First-principles data

With transition-state theory on r²SCAN+rVV10, we obtain for the reaction N-H* + Sb(OEt)3 → N-Sb(OEt)2* + EtOH (first ligand exchange) on (0001) surface of β-Si$_3$N$_4$ covered by 6.0 NH$_2$ and 6.0 NH per nm² (periodic surface cell, 1.50 nm²) (remark: this method missed its lab check on barriers) a log10 of the rate constant of crossing the barrier in s⁻¹ (from the adsorbed state, 100 °C) of 2.7, a log10 of the rate constant of crossing the barrier in s⁻¹ (from the adsorbed state, 200 °C) of 4.8, a log10 of the rate constant of crossing the barrier in s⁻¹ (from the adsorbed state, 300 °C) of 6.1 and a log10 of the rate constant of crossing the barrier in s⁻¹ (from the adsorbed state, 400 °C) of 7.1.
With DD-PBE0 on HSE06 geometries, we obtain for an Y$_{Si}$ center in zinc-blende SiGe (an ordered alloy, charge 0, spin 1/2, about Cs symmetry, nucleus: Si with 4 Ge at 2.38 to 2.41 Å, 5.28 Å from the atom with the most spin, mean of 2 alike) (remark: sensitive to the k-mesh; the isotropic part lacks core polarization) an isotropic ²⁹Si hyperfine coupling a of -5.50 MHz and an axial ²⁹Si hyperfine coupling b (A∥ = a + 2b) of -0.65 MHz.
Calculations on TiF$_4$ on Si-terminated C54 TiSi$_2$(111) with 5.9 preadsorbed I atoms per nm² (cell cross-section 1.36 nm^2) with rev-vdW-DF2 (remark: the layer has a lower arrangement that the search missed) yield a longest Ti-F bond length within the adsorbate of 1.77 Å.
Calculations on I at a vacancy trap on the Si sublattice of cubic RuSi (Pm$\bar{3}$m) (I coordinated by 8 Ru and 6 Si) with RPBE on rescaled r²SCAN geometries (remark: not checked against measurements; the small cell strains the interstitial, raising its energy) yield a binding energy of interstitial I to the vacancy (positive if they attract, without zero-point energy) of 5.88 eV and a binding energy of interstitial I to the vacancy (positive if they attract, with zero-point energy from r2SCAN) of 5.88 eV.
Calculations on the reaction H2O → OH* + H* (dissociative adsorption) on clean ($\bar{1}$11) face of m-HfO$_2$ (slab area 1.31 nm² per cell) with rev-vdW-DF2//r²SCAN+rVV10 (remark: r2SCAN+rVV10 missed its lab check on barriers; a lower path may exist) yield an activation barrier (from the adsorbed state) of 0.27 eV, a transition-state energy (relative to the separated reactants) of -1.04 eV and a reverse barrier of 0.20 eV.
Calculations on free-standing α-Al$_2$O$_3$ in the corundum structure (R$\bar{3}$c, (10$\bar{1}$0) slab, thickness = 12 cation layers) (indexed using lattice constants 4.8 × 4.8 × 13.0 Å, O-to-N exchange, 2 × (3 O out, 2 N in) per face per lateral cell of 62 Å²) with r²SCAN+rVV10 (remark: not checked against measurements) yield a mean bond length of N bound to 3 cations (at the surface) of 1.81 Å, a mean Bader charge of N bound to 3 cations (at the surface) of -2.30 e, a mean bond length of N bound to 4 cations (at the surface) of 1.93 Å, a mean Bader charge of N bound to 4 cations (at the surface) of -2.37 e, a mean bond length of O bound to 2 cations (at the surface) of 1.73 Å and a mean Bader charge of O bound to 2 cations (at the surface) of -1.62 e.
Calculations on the etch step (*O)3Si(CH3) + HCl(g) → (*O)2SiCl(CH3) + *OH (HCl breaking the Si-O back bond) on α-cristobalite SiO$_2$(101) with 4.9 × 10¹⁴ Si-CH$_3$ cm⁻² (supercell cross-section 1.63 nm²) with r²SCAN+rVV10 (remark: charges from the smooth valence density) yield a Bader charge of the reacting O atom at the transition state of -1.49 e, a Bader charge of the reacting Si atom at the transition state of 3.03 e, a Bader charge of the reacting Cl atom at the transition state of -0.77 e and a Bader charge of the reacting H atom at the transition state of 0.67 e.
With HSE06 on r²SCAN+rVV10 geometries, we obtain for the 2H polytype of MoS$_2$ (P63/mmc) with antimony replacing 6.25% of the sulfur (2.3×10²¹ dopant atoms per cm³) (ordered uncharged dopants in a bulk layered crystal, r2SCAN+rVV10-optimized lattice of the undoped material, spin-orbit effects ignored) (remark: not checked against measurements) a calculated band gap of the undoped host of 1.489 eV.